Computed values

hydroxylated α-cristobalite SiO2(101) with 4.9 single silanols per nm², reaction O-H* + SiMe3Cl + NH3 → O-SiMe3* + NH3·HCl (first ligand exchange), 1.63 nm² surface cell by ωB97M-V//r²SCAN+rVV10 (remark: not checked against measurements) -> co-adsorption energy of both molecules before reaction, negative if bound -1.20 eV, energy of reaction from isolated reactants to adsorbed products, before any product desorbs -1.66 eV
CH3-terminated Si(111) (one CH3 per top-layer Si), etch step (*Si)3Si(CH3) + HF(g) + H2O(g) → (*Si)2SiF(CH3) + *SiH + H2O(g) (HF breaking the Si-Si back bond, with H2O as the proton's relay), 1.15 nm² surface cell by HSE06-D3(BJ)//r²SCAN+rVV10 with a CCSD(T) cluster correction (remark: not checked against measurements) -> co-adsorption energy of the two reactant molecules (negative if bound) -0.56 eV, E_rxn (non-interacting products minus non-interacting reactants) 0.24 eV, ΔE_rxn from isolated reactants to adsorbed products (before desorption) 0.04 eV, E_des of the gaseous product 0.20 eV